1. Sc₅GeTe₄ in I4/m: PET-OMat-S (machine-learned potential) volume per atom 24.9 A^3/atom
2. ScFe₂Al₄ in I4/mmm, Zn_{Al}, 1 in 16: hybrid DFT (HSE06) ΔE_sub 0.18 eV
3. CdNiF₄ in Cmmm: DFT (r2SCAN) net magnetization 0.33 Bohr magnetons per atom
4. Au₂SnSb₂ in R-3m, neutral Cuᵢ, 35-atom cell, from the pure elements: DFT (r2SCAN) (remark: doubtful) formation enthalpy 0.43 eV
5. ZrMoGe(100) in Pnma, 7.0 Å film: hybrid DFT (HSE06) work function 2.76 eV
6. YMnVSi₂ in I-4m2, neutral Va_{V}, 25-atom cell, from the pure elements: r2SCAN+rVV10 (remark: doubtful) formation enthalpy 1.65 eV
7. La₄Si₂Sb in I-42d: TM DOS near EF (about ±0.4 eV) 0.720 states/eV per atom
8. Ba₄Ni in Fdd2, neutral Vac_{Ni}, 30-atom cell, Ni-rich: hybrid DFT (HSE06) (remark: doubtful: it includes the strain energy of another functional's geometry) formation enthalpy 0.03 eV
9. Hf2V3Rh in R-3m, neutral V vacancy, 24-atom cell, from the pure elements: r2SCAN+SOC (remark: doubtful: it includes the strain energy of another functional's geometry) formation enthalpy 3.00 eV
10. Au3NbTe4 in P-43m: hybrid DFT (HSE06) calculated largest Eg near the Fermi energy 1.609 eV, calculated energy of the lowest unoccupied state relative to the highest occupied state 1.609 eV
11. ordered Sn₀.₁₈₇₅Ge₀.₀₆₂₅Si₀.₇₅ in Cm, In_{Sn} (next to 3 Si and 1 Sn), 1 in 9: hybrid DFT (HSE06) (remark: doubtful: it includes the strain energy of another functional's geometry) ΔE_sub 0.32 eV
12. Cd₄AsSe₂I in I-4: DFT (r2SCAN) E_f -0.59 eV/atom